Computed values

formula  symmetry  case  method  remark  result
monoclinic hafnium dioxide  P2_1/c  tellurium substituting for oxygen, on the O site with 3 Hf neighbours at a mean 2.08 Å, net spin 1 μB at charge +1 and 0 μB at charge 0  HSE06 + one-dimensional multiphonon theory  it has rearranged away from the named sites; one charge is never the lowest (negative U); the host also self-traps holes; depends on where the coupling is taken; such values missed their lab check badly, and real capture can be far faster  hole trapping cross-section at room temperature, direct multiphonon mechanism, trap charge 0 before capture 2.2e-23 cm²; hole trapping cross-section at 150 K, direct multiphonon mechanism, trap charge 0 before capture 2.5e-24 cm²; hole trapping cross-section at 450 K, direct multiphonon mechanism, trap charge 0 before capture 2.3e-22 cm²; C_p (300 K, direct multiphonon capture, defect charge q = 0 before capture) 1.5e-16 cm³/s; thermal activation energy of σ_p near 300 K, hole capture by the defect in charge state 0 0.13 eV
4H-SiC  P63mc  vacancy of C, on the quasi-cubic site of C, net spin 1 μB at charge -1 and 0 μB at charge -2  HISS + one-dimensional multiphonon theory with HSE06 coupling  one charge is never the lowest (negative U); this level is far from its measurements; depends on where the coupling is taken; such values missed their lab check badly, and real capture can be far faster  direct multiphonon electron capture cross-section at room temperature, charge state -1 8.2e-19 cm²
hexagonal gallium(III) nitride  -  germanium substituting for nitrogen, net spin 1 μB at charge +4 and 2 μB at charge +3, in a metastable form at charge +4  HSE06 + one-dimensional multiphonon theory  it has rearranged away from the named sites; one charge is never the lowest (negative U); the same atoms are lower as another defect; the spin is unsure; a lower electronic state was found; one vibration describes it poorly; the repulsion is overstated; such values missed their lab check badly, and real capture can be far faster  hole trapping cross-section at room temperature, direct multiphonon mechanism, trap charge +3 before capture 2.3e-23 cm²; hole trapping cross-section at 450 K, direct multiphonon mechanism, trap charge +3 before capture 1.1e-21 cm²; C_p (300 K, direct multiphonon capture, defect charge q = +3 before capture) 2.3e-16 cm³/s; thermal activation energy of σ_p near 300 K, hole capture by the defect in charge state +3 0.28 eV
diamond cubic Si  Fd-3m  Mn on Si's site, net spin 3 μB at charge 0 and 4 μB at charge -1  r2SCAN + one-dimensional multiphonon theory with HSE06 coupling  may be a broken-symmetry spin state; the carrier changes its orbital on the way; from an extrapolated curve; other routes probably dominate; such values missed their lab check badly, and real capture can be far faster  direct multiphonon electron capture cross-section at room temperature, charge state 0 1.2e-17 cm²
β-Si3N4  P63/m  As on N's site, on the N site with 3 Si neighbours at a mean 1.74 Å, net spin 1 μB at charge -3 and 0 μB at charge -4  HSE06 + one-dimensional multiphonon theory  it has rearranged away from the named sites; one charge is never the lowest (negative U); an unsure charge correction; the repulsion is overstated; such values missed their lab check badly, and real capture can be far faster  direct multiphonon electron capture cross-section at room temperature, charge state -3 4e-21 cm²; direct multiphonon electron capture cross-section at 150 K, charge state -3 3.8e-23 cm²; direct multiphonon electron capture cross-section at 450 K, charge state -3 3.3e-20 cm²; direct multiphonon rate coefficient for electron capture at room temperature into the defect with initial charge q = -3 5.5e-14 cm³/s; activation energy of the electron capture cross-section near 300 K, charge state -3 0.15 eV
IGZO  P2/m  vacancy–hydrogen complex (Vac_Zn–H_i), with its cations ordered, net spin 1 μB at charge +2 and 0 μB at charge +1  HISS + one-dimensional multiphonon theory with HSE06 coupling  the carrier changes its orbital on the way; from an extrapolated curve; depends on where the coupling is taken; such values missed their lab check badly, and real capture can be far faster  hole trapping cross-section at room temperature, direct multiphonon mechanism, trap charge +1 before capture 4.6e-18 cm²
alpha-quartz SiO2  P3221  B on Si's site next to interstitial H, net spin 1 μB at charge -1 and 0 μB at charge -2  r2SCAN + one-dimensional multiphonon theory with HSE06 coupling  one charge is never the lowest (negative U); it has rearranged away from the named sites; the pair isn't bound at some charges; one vibration describes it poorly; the repulsion is overstated; depends on where the coupling is taken; such values missed their lab check badly, and real capture can be far faster  direct multiphonon electron capture cross-section at room temperature, charge state -1 9.2e-20 cm²